Calculated properties

According to r2SCAN, Si at the Σ7 (321)[-111] symmetric tilt grain boundary in fcc Cu (one solute atom per 0.96 nm²) (remark: not checked against measurements) has a surface segregation energy from a substitutional site in bulk Cu, solute at its most stable site on either fracture surface (negative if bound) of -0.42 eV.
At the r2SCAN+rVV10 level, the etch step *GaCl + *N + HF(g) + H2O(g) → *GaCl-F + *N-H + H2O(g), where F is shared with Ga and Ga (HF splitting its H-F bond over GaCl and N, with H2O as the proton's relay) on 3/4-ML Cl-covered GaN(0001) (ML = one Cl per top Ga) (at a site where one N atom starts bonded to Ga at 1.93, Ga at 1.94, Ga at 1.95, Ga at 1.98 Å, 1.05 nm² cell) (remark: other bonds change too; the polar slab has an unscreened field; the saddle covers only a later part of the step) shows a ΔZPE of activation from the adsorbed state of -0.10 eV and a zero-point correction to the apparent activation barrier, measured from the separated reactants of 0.07 eV.
According to HISS, a vacancy of O in θ-Al2O3 (space group C2/m) (on the O site with 3 Al neighbours at a mean 1.83 Å, net spin 0 μB at charge +2 and 1 μB at charge +1) (remark: one charge is never the lowest (negative U); this method missed its lab check) has a double donor level (2+/1+) above Ev of 4.36 eV and a double donor level (2+/1+) below Ec of 3.48 eV.
According to CCSD(T)//ωB97X-D3(BJ), the gas-phase formation of NbH3F2 and SiH3F from NbH2F3 and SiH4 via ligand exchange (remark: not checked against measurements; its basis overbinds saddles with such heavy atoms, so the barrier is probably too low) has a Δ‡H at 298 K (singlet PES, referenced to separated reactants) of 32.0 kJ mol⁻¹.
At the harmonic transition-state theory on rev-vdW-DF2 level, the reaction Al(EtCp)(CH3)* → Al(EtCp)* + CH3* on Al-terminated Ni2Al3(10-11) (remark: this method missed its lab check on barriers; an adsorbate's ring lies on the surface, and has nearly left its metal; the barrier may be too low, as DFT didn't follow the whole path) shows a log10 k_fwd (s⁻¹) at 200 °C of 9.1, a log10 k_fwd (s⁻¹) at 300 °C of 9.9 and a log10 k_fwd (s⁻¹) at 400 °C of 10.5.
At the r2SCAN+rVV10 level, the etch step (*N)(*O)2Si(NH2) + HCl(g) → (*N)(*O)2SiCl + NH3(g) (HCl replacing NH2) on amorphous Si2N2O with NH2, OH and NH surface densities of 1.7, 3.4 and 3.4 nm⁻², respectively (at the Si that starts bonded to O at 1.63, O at 1.64, N at 1.71 and N at 1.72 Å, whose 1.71 Å bond breaks, 1.18 nm² cell) (remark: this method missed its lab check on barriers; a higher saddle may lie on the way; its edge-sharing tetrahedra may be unusually reactive; one patch of a glass that a learned potential made; one site of one small amorphous model; the saddle covers only a later part of the step; the saddle covers only part of the step; the surface is metastable, as it has a lower form) shows a reverse barrier from the adsorbed products of 0.79 eV.
According to PBEsol on HSE06 geometries, an Os(Ti) center in antiferrodistortive strontium titanate (charge +2, spin 1, about C1 symmetry, nucleus: O with 2 Ti at 1.87 to 2.05 Å and 2 Sr at 2.69 to 2.70 Å, 4.29 Å from the atom with the most spin) (remark: some of the distortion may be the host's own) has an isotropic hyperfine parameter a for ¹⁷O of -0.59 MHz, an anisotropic ¹⁷O hyperfine coupling constant b (A∥ = a + 2b) of -1.03 MHz, a CQ(¹⁷O) of -0.49 MHz and a Voronoi spin population of the atom of 0.013 electrons.
At the r2SCAN+rVV10//rev-vdW-DF2 level, surface-mediated loss of the CH3C(O)CHC(CH2)O ligand, Ru(CH3C(O)CHC(CH2)O)* → Ru* + CH3C(O)CHC(CH2)O*, on Al/Ru-terminated RuAl(110) (remark: this method puts whole depositions too far uphill; the slab's lower magnetic state isn't used) shows a reaction energy for separately adsorbed reactants and products of 0.34 eV.
According to PBEsol on r2SCAN geometries, antimony impurity atoms dissolved in zirconium carbide (space group Fm-3m) (rich limits set by the pure elements or spontaneous vacancies, ignoring other compounds) (remark: not checked against measurements) has a Q_int (equilibrium, Zr-rich, from the most stable site) of 8.73 eV and a Q_int (equilibrium, C-rich, from the most stable site) of 8.15 eV.
According to r2SCAN, the molybdenum–vacancy pair moving on the gold sublattice in fcc gold (path: the lowest for long-range travel) (remark: the same calculation in PBEsol missed its lab check) has a migration volume (positive if pressure raises the barrier) of 4.0 Å^3, a strain derivative of the migration barrier for biaxial strain in the (111) plane (tensile positive), minimum over orientations of -34 meV/%, a maximum ∂Em/∂ε_biax over orientations, (111) plane, tensile strain positive of -8 meV/%, a lowest (signed) strain coefficient of the migration energy among orientations, under uniaxial tension along [100] of -63 meV/% and a maximum strain derivative of the migration barrier over orientations, uniaxial stress along [100] (tensile strain positive) of 28 meV/%.
At the ωB97X-D3(BJ) level, the product complex of the gas-phase ligand exchange MoOCl3 + Al(N(CH3)2)3 → MoO(N(CH3)2)Cl2 + Al(N(CH3)2)2Cl (doublet) shows an interatomic distance R(Mo-Cl) for the bond cleaved during the reaction of 4.71 angstrom, a Mayer bond order of the Mo–Cl bond broken in the reaction of 0.00, an interatomic distance R(Al-N) for the bond cleaved during the reaction of 1.93 angstrom, a Mayer bond order of the Al–N bond broken in the reaction of 0.61, a Mo–N separation for the bond created by the reaction of 2.15 angstrom and a Mayer bond order for the molybdenum–nitrogen bond established in the course of the reaction of 0.61.
At the transition-state theory on r2SCAN+rVV10 level, the reaction O-H* + Si(OMe)4 + MeNH2 → O-Si(OMe)3* + MeOH + MeNH2 (first ligand exchange) on (101) face of α-cristobalite (SiO2) bearing 4.9 single silanols (≡Si–OH) per square nanometre (1.63 nm² cell) (remark: this method missed its lab check on barriers; the products lie above the transition state) shows a log10 of the first-order rate constant in s⁻¹ for barrier crossing from the adsorbed state at 100 °C of 6.7, a log10 of the first-order rate constant in s⁻¹ for barrier crossing from the adsorbed state at 200 °C of 7.7, a log10 of the first-order rate constant in s⁻¹ for barrier crossing from the adsorbed state at 300 °C of 8.4 and a log10 of the first-order rate constant in s⁻¹ for barrier crossing from the adsorbed state at 400 °C of 8.9.